According to G0W0@r2SCAN (with r2SCAN's spin-orbit coupling added), ordered Mg0.75Zn0.25Te in #215 has a computed least direct gap by G0W0 with spin-orbit coupling of 3.18 eV and a computed excess of the least direct gap over the band gap by G0W0 with spin-orbit coupling of 0.00 eV.